Calculated properties

| formula | system | theory | remark | result |
|---|---|---|---|---|
| a-InGaZnO4 model prepared by cooling at 270 K/ps | Zn atom (bonded to 4 O at 1.91 to 2.11 Å), pristine, quenched model 5 | LAK on r²SCAN geometries | such values missed their lab check; a learned potential made the glass | quadrupole coupling C_Q of ⁶⁷Zn 24.4 MHz |
| amorphous oxide with a metal composition of In:Ga:Zn = 5:1:6 | Zn atom (bonded to 4 O; 3.33 Å from the defect) at an O vacancy holding two H (charge +2; as one H on metal and a hydroxyl; the missing O was bonded to 1 In, 1 Ga and 1 Zn; nearest metals Zn at 1.7 Å, Ga at 2.0 Å, In at 2.8 Å, Zn at 3.3 Å and Zn at 3.3 Å) | LAK on r²SCAN geometries | such values missed their lab check; a learned potential made the glass | quadrupole coupling C_Q of ⁶⁷Zn 23.9 MHz |
| amorphous oxide with a metal composition of In:Ga:Zn = 3:1:2 | Zn atom (bonded to 4 O; 2.66 Å from the defect) at interstitial H (charge +1; as a hydroxyl; nearest metals Zn at 2.5 Å, In at 2.5 Å, Zn at 2.7 Å, In at 2.8 Å and Ga at 3.5 Å) | DFT-r2SCAN | such values missed their lab check; a learned potential made the glass; includes a lasting rearrangement of the glass | quadrupole coupling C_Q of ⁶⁷Zn -18.5 MHz; field-gradient asymmetry η 0.30 |
| amorphous oxide with a metal composition of In:Ga:Zn = 1:1:2 | Zn atom (neighbours O at 1.93, 1.96, 2.00 and 2.02 Å; nearest metal Zn at 2.92 Å; 3.73 Å from the defect) at interstitial H (charge +1; as a hydroxyl; nearest metals Zn at 2.2 Å, Zn at 2.4 Å, Zn at 2.5 Å, Ga at 2.5 Å and In at 2.7 Å) | DFT-r2SCAN | such values missed their lab check; a learned potential made the glass | quadrupole coupling C_Q of ⁶⁷Zn -19.3 MHz; field-gradient asymmetry η 0.87 |